Simulation summary

ScPb2NbO6 (Amm2) by r2SCAN => formation energy per atom -2.56 eV atom⁻¹
CoMgO$_2$ (P4/mmm, tetragonal) by HSE06 (remark: not the ground state; doubtful: it includes the strain energy of another functional's geometry) => formation energy per atom -2.17 eV atom⁻¹
InSbTe$_2$ (P4/mmm, tetragonal) by MS-B86bl (remark: doubtful) => formation energy per atom -0.14 eV atom⁻¹
CdHg$_3$SSe$_3$ (R3m, rhombohedral) by MS1 (remark: doubtful: it includes the strain energy of another functional's geometry) => formation energy per atom -0.11 eV atom⁻¹
Te$_3$SeO$_8$ (Pm, monoclinic) by r²SCAN+D3(BJ) => formation energy per atom -0.97 eV atom⁻¹
GaAlInAs$_2$Sb (Cm, monoclinic) by HSE06 => formation energy per atom -0.34 eV atom⁻¹
B2 CoFe (Pm-3m) by r²SCAN+rVV10 => formation energy per atom -0.23 eV atom⁻¹
ScCaSe$_2$ (P4/mmm, tetragonal) by PET-OMAD-S (machine-learned potential) => formation energy per atom -1.79 eV atom⁻¹
Au$_3$V (P4/nmm, tetragonal) by HSE06 => formation energy per atom 0.02 eV atom⁻¹
Zn$_2$In (I4/mmm, tetragonal) by r2SCAN => formation energy per atom 0.12 eV atom⁻¹
yttrium lutetium aluminum sulfide Y₂LuAlS₆ (R3, No. 146) by r²SCAN+D3(BJ) => formation energy per atom -2.13 eV atom⁻¹
Ni$_2$AuSr$_2$ (Immm, orthorhombic) by PBEsol => formation energy per atom -0.23 eV atom⁻¹